Computed values

TaNb12Pd3 (Pmmm) by r2SCAN -> Nb–Nb nearest-neighbor distance 2.51 Å, NN Nb–Pd separation 2.88 Å, NN Ta–Nb separation 2.91 Å
Ni2MnV3(PO4)6 (P1) by r2SCAN+U -> NN P–O separation 1.49 Å, NN V–O separation 1.81 Å, NN Mn–O separation 1.88 Å, NN Ni–O separation 2.04 Å
Tl3PaS4 (thallium protactinium sulfide) (Cmmm) by r2SCAN+rVV10 -> NN Pa–S separation 2.55 Å, NN Tl–S separation 3.08 Å
CrV2O7 (chromium vanadium oxide) (Pa-3) by r2SCAN+U -> NN V–O separation 1.68 Å, NN Cr–O separation 1.88 Å
RaPb2P2 (radium lead phosphide) (R-3m) by r2SCAN+rVV10 -> NN Pb–P separation 2.82 Å, NN Ra–P separation 3.28 Å
Sr8ZnAl2 (C2/m) by r2SCAN -> NN Sr–Al separation 3.33 Å, NN Sr–Zn separation 3.45 Å
Sr6AgZn5 intermetallic (Cmmm) by r2SCAN -> NN Sr–Zn separation 3.31 Å, NN Sr–Ag separation 3.36 Å
ZrTi2Ni3PdAs4 (Pm) by r2SCAN -> NN Ni–As separation 2.31 Å, NN Pd–As separation 2.47 Å, NN Ti–As separation 2.62 Å, NN Zr–As separation 2.62 Å
Ba8Sb3AsI4 (R-3m) by r2SCAN+rVV10 -> NN Ba–As separation 3.31 Å, NN Ba–Sb separation 3.40 Å, NN Ba–I separation 3.69 Å
La2CoGa6 intermetallic (Fm-3m) by r2SCAN -> NN Co–Ga separation 2.49 Å, NN La–Ga separation 3.15 Å
SrCu3Cr4O12 (strontium copper chromium oxide) (Im-3) by r2SCAN+U -> NN Cu–O separation 1.87 Å, NN Cr–O separation 1.95 Å, NN Sr–O separation 2.61 Å
RbNaGa2Br8 (R-3) by r2SCAN+rVV10 -> NN Ga–Br separation 2.33 Å, NN Na–Br separation 2.95 Å, NN Rb–Br separation 3.74 Å
Ba3CaLa2Cu6O13 (Cm) by r2SCAN+U -> NN Cu–O separation 1.82 Å, NN Ca–O separation 2.32 Å, NN La–O separation 2.46 Å, NN Ba–O separation 2.76 Å
Mg2AgAl3 intermetallic (R-3m) by r2SCAN -> NN Ag–Al separation 2.66 Å, NN Mg–Al separation 3.12 Å
Ca2Zn3Ga5 intermetallic (Ibam) by r2SCAN -> NN Zn–Ga separation 2.45 Å, NN Ca–Ga separation 3.15 Å
Na2CuCdF6 (sodium copper cadmium fluoride) (P21/c) by r2SCAN+U -> NN Cu–F separation 1.93 Å, NN Cd–F separation 2.17 Å, NN Na–F separation 2.25 Å
BaPd2F11 (I4/mcm) by r2SCAN -> NN Pd–F separation 1.83 Å, NN Ba–F separation 2.67 Å
ScTi2NiIr2Al3 (Amm2) by r2SCAN -> NN Ni–Al separation 2.39 Å, NN Ir–Al separation 2.59 Å, NN Ti–Ir separation 2.63 Å, NN Sc–Ir separation 2.76 Å
LaMg5Ni2 intermetallic (Immm) by r2SCAN -> NN Mg–Ni separation 2.63 Å, NN La–Ni separation 3.07 Å
C11H17CoNO7S2 (C2/c) by r2SCAN+rVV10 -> NN H–O separation 0.99 Å, NN H–C separation 1.08 Å, NN C–O separation 1.25 Å, NN N–C separation 1.33 Å, NN O–S separation 1.53 Å, NN Co–O separation 1.97 Å
MnH2Cl6 (C2/c) by r2SCAN+U+rVV10 -> NN H–Cl separation 1.30 Å, NN Mn–Cl separation 2.18 Å
Na2CdF4 (sodium cadmium fluoride) (Pbam) by r2SCAN -> NN Cd–F separation 2.20 Å, NN Na–F separation 2.27 Å
zirconium (P63/mmc) by r2SCAN -> Zr–Zr nearest-neighbor distance 3.20 Å
PuMg2Bi2 intermetallic (P-3m1) by r2SCAN+rVV10 -> NN Mg–Bi separation 2.90 Å, NN Pu–Bi separation 3.31 Å
TlCdInBr4 (thallium cadmium indium bromide) (P21/m) by r2SCAN+rVV10 -> NN Cd–Br separation 2.58 Å, NN In–Br separation 3.19 Å, NN Tl–Br separation 3.31 Å
Sr2NiPt3Ga4 (P-4m2) by r2SCAN -> NN Ni–Ga separation 2.48 Å, NN Pt–Ga separation 2.48 Å, NN Sr–Ni separation 3.31 Å
SrZnCr2O8 (R-3) by r2SCAN -> NN Cr–O separation 1.64 Å, NN Zn–O separation 2.08 Å, NN Sr–O separation 2.86 Å
ScNiB4 (scandium nickel boride) (I4/mmm) by r2SCAN -> B–B nearest-neighbor distance 1.63 Å, NN Ni–B separation 2.02 Å, NN Sc–B separation 2.69 Å
La3Al4Ge4 (C2/m) by r2SCAN -> NN Al–Ge separation 2.47 Å, NN La–Ge separation 3.20 Å
CsMnRhAs2 (I-4m2) by r2SCAN -> NN Mn–As separation 2.45 Å, NN Rh–As separation 2.45 Å, NN Cs–As separation 3.69 Å
Cs2LiNp3O12 (cesium lithium neptunium oxide) (R-3m) by r2SCAN -> NN Np–O separation 1.81 Å, NN Li–O separation 2.11 Å, NN Cs–O separation 3.28 Å
BaFeRhAs2 (barium iron rhodium arsenide) (I-4m2) by r2SCAN -> NN Fe–As separation 2.43 Å, NN Rh–As separation 2.43 Å, NN Ba–As separation 3.46 Å